| Compound | Space group | Case | Functional | Result |
|---|---|---|---|---|
| Li2CoBr2Cl2 | Cmmm, #65 | bands: r2scan | r²SCAN | bandwidth W of the frontier d states 2.22 eV; maximum hopping amplitude t_max of the frontier d bands 0.164 eV; on-site energy spread within the frontier d manifold 1.62 eV |
| Cs7V2F11 | I4/mmm, #139 | bands: r2scan | r²SCAN | bandwidth W of the frontier d states 0.96 eV; maximum hopping amplitude t_max of the frontier d bands 0.115 eV; on-site energy spread within the frontier d manifold 0.04 eV |
| NaCr2O4 | Cmcm, #63 | - | PBEsol | bandwidth W of the frontier d states 2.25 eV; maximum hopping amplitude t_max of the frontier d bands 0.391 eV; on-site energy spread within the frontier d manifold 0.29 eV |
| titanium(III) chloride (TiCl3) | P-1, #2 | bands: r2scan | r²SCAN | bandwidth W of the frontier d states 0.89 eV; maximum hopping amplitude t_max of the frontier d bands 0.253 eV; on-site energy spread within the frontier d manifold 0.11 eV |
| Cs2HgPdF6 | Fm-3m, #225 | bands: r2scan | r²SCAN | bandwidth W of the frontier d states 1.38 eV; maximum hopping amplitude t_max of the frontier d bands 0.134 eV; on-site energy spread within the frontier d manifold 0.00 eV |
| CuHCl2F | Pnma, #62 | bands: r2scan | r²SCAN | bandwidth W of the frontier d states 0.54 eV; maximum hopping amplitude t_max of the frontier d bands 0.045 eV; dimension of the network formed by the dominant hoppings tij 2; on-site energy spread within the frontier d manifold 0.00 eV |
| RbKAgF6 | Cm | - | PBEsol | bandwidth W of the frontier d states 0.69 eV; maximum hopping amplitude t_max of the frontier d bands 0.058 eV; on-site energy spread within the frontier d manifold 0.36 eV |
| Li2FeSiO4 | I212121 | bands: r2scan | r²SCAN | bandwidth W of the frontier d states 2.05 eV; maximum hopping amplitude t_max of the frontier d bands 0.114 eV; on-site energy spread within the frontier d manifold 1.71 eV |
| terbium chromate(V) (TbCrO4) | P21/c, #14 | bands: r2scan | r²SCAN | bandwidth W of the frontier d states 0.82 eV; maximum hopping amplitude t_max of the frontier d bands 0.109 eV; dimension of the network formed by the dominant hoppings tij 1; on-site energy spread within the frontier d manifold 0.00 eV |
| BaNi2F6 | Fm-3m | - | PBEsol | bandwidth W of the frontier d states 2.42 eV; maximum hopping amplitude t_max of the frontier d bands 0.335 eV; on-site energy spread within the frontier d manifold 0.83 eV |
| ScMoF6 | R-3, #148 | bands: r2scan | r²SCAN | bandwidth W of the frontier d states 0.27 eV; maximum hopping amplitude t_max of the frontier d bands 0.030 eV; on-site energy spread within the frontier d manifold 0.01 eV |